Calculated properties

gas-phase dissociative electron attachment e⁻ + c-C3F6O → C3F5O (SMILES FC(F)(F)[C]1OC1(F)F) + F⁻, parent molecule: hexafluoropropylene oxide by CCSD(T)//ωB97X-D3(BJ) (remark: not checked against measurements) -> thermodynamic threshold energy at 0 K 1.71 eV
gas-phase dissociative ionization e⁻ + BCl2(acac) → BCl2 + acac⁺ (rearranged) + 2 e⁻, acac: acetylacetonato by PBE0-D3(BJ)//ωB97X-D3(BJ) (remark: not checked against measurements) -> thermodynamic threshold energy at 0 K 14.01 eV